Simulation summary

formula, system, method, remark, ΔBE(Zn 2p) relative to the Zn mean in the defect-free film [eV]
underdense amorphous InGaZnO4 of density 5.24 g/cm³, "Zn atom (with a share of the trapped electrons; neighbours O at 1.91 and 1.97 Å; nearest metal In at 2.63 Å; 1.79 Å from the defect) at an O vacancy (charge 0; the missing O was bonded to 1 In and 3 Zn; nearest metals Zn at 1.8 Å, In at 1.9 Å, Zn at 2.3 Å and Zn at 2.7 Å)", r2SCAN ΔSCF, not checked against measurements; a learned potential made the glass, 0.42